{"formula": "ordered Ga0.75Al0.25P0.5As0.5 (010)", "sg": "Cm", "case": "slab thickness = 5.9 Å", "xc": "HSE06@PBE", "electron affinity (EA) [eV]": 4.76}
{"formula": "Ge2NBr", "sg": "Pmn21", "case": "sheet, 1 layer", "xc": "rev-vdW-DF2", "electron affinity (EA) [eV]": 4.49}
{"formula": "4H-ZnS (10-10)", "sg": "P63mc", "case": "slab thickness = 13.3 Å", "xc": "HSEsol", "electron affinity (EA) [eV]": 3.66, "experiment": "ZnS (phase not stated): electron affinity 3.9 eV (300 K)"}
{"formula": "ordered Sn0.75Ge0.25SSe", "case": "sheet", "xc": "DFT-PBEsol", "remark": "doubtful", "electron affinity (EA) [eV]": 5.62}
{"formula": "rutile GeO2", "sg": "P42/mnm", "case": "(101) surface, 9.7 Å film", "xc": "PBE+D3(BJ)", "electron affinity (EA) [eV]": 5.57}
{"formula": "1T-HfSe2", "sg": "P-3m1", "case": "sheet, 1 layer", "xc": "DFT (LDA)", "electron affinity (EA) [eV]": 5.24}
{"formula": "InS", "sg": "P63/mmc", "case": "sheet, 2-layer slab", "xc": "HSE06@PBE", "electron affinity (EA) [eV]": 4.42}
{"formula": "fergusonite YNbO4", "sg": "C2/c", "case": "(110) surface, 14.4 Å film", "xc": "optB88-vdW", "electron affinity (EA) [eV]": 2.15}
{"formula": "ZrCoBi", "sg": "F-43m", "case": "(110) surface, 11.0 Å film", "xc": "DFT-r2SCAN", "electron affinity (EA) [eV]": 3.80}
{"formula": "GeSb2Te4", "sg": "R3m", "case": "sheet, 1 layer", "xc": "DFT-r2SCAN", "remark": "doubtful", "electron affinity (EA) [eV]": 4.69}
{"formula": "Al2NP (100)", "sg": "P-4m2", "case": "slab thickness = 12.4 Å", "xc": "DFT-PBE", "electron affinity (EA) [eV]": 4.17}
{"formula": "scheelite-type WPbO4 (001)", "case": "slab thickness = 11.6 Å", "xc": "RPBE", "electron affinity (EA) [eV]": 3.97}
{"formula": "LaAsO3 (001)", "sg": "P21/m", "case": "slab thickness = 6.1 Å", "xc": "BLYP", "electron affinity (EA) [eV]": 1.53}
{"formula": "WSSe", "sg": "Cm", "case": "sheet, 2-layer slab", "xc": "PBE+D3(BJ)", "remark": "doubtful", "electron affinity (EA) [eV]": 3.99}
{"formula": "In3AlGa2Se6", "case": "sheet", "xc": "DFT-PBEsol", "remark": "doubtful", "electron affinity (EA) [eV]": 4.15}
{"formula": "Bi2Te3", "sg": "R-3m", "case": "sheet, 2-layer slab", "xc": "r2SCAN+D4", "electron affinity (EA) [eV]": 4.39, "experiment": "Bi2Te3 (R-3m): electron affinity 5.2 eV"}
{"formula": "Al2CO (11-20)", "sg": "R3m", "case": "slab thickness = 6.5 Å", "xc": "DFT-PBEsol", "electron affinity (EA) [eV]": 4.70}
{"formula": "rock-salt CsCl (110)", "case": "slab thickness = 9.7 Å", "xc": "DFT-PBEsol", "electron affinity (EA) [eV]": 1.20}
{"formula": "In4NP3 (11-20)", "sg": "R3m", "case": "slab thickness = 6.1 Å", "xc": "DFT-r2SCAN", "electron affinity (EA) [eV]": 4.44}
{"formula": "In4GaPAs4", "sg": "I-4m2", "case": "(100) surface, 8.4 Å film", "xc": "AM05", "electron affinity (EA) [eV]": 3.80}
{"formula": "Bi6Te6Se2S", "case": "sheet", "xc": "DFT-PBE", "electron affinity (EA) [eV]": 4.48}
{"formula": "SnSO4", "case": "sheet", "xc": "optB88-vdW", "electron affinity (EA) [eV]": 3.87}
{"formula": "CdZn2Mg3Te6 (10-10)", "sg": "P31m", "case": "slab thickness = 13.4 Å", "xc": "DFT-PBEsol", "electron affinity (EA) [eV]": 3.65}
{"formula": "beta-TaNO", "sg": "P21/c", "case": "(001) surface, 5.1 Å film", "xc": "vdW-DF-cx", "electron affinity (EA) [eV]": 4.91}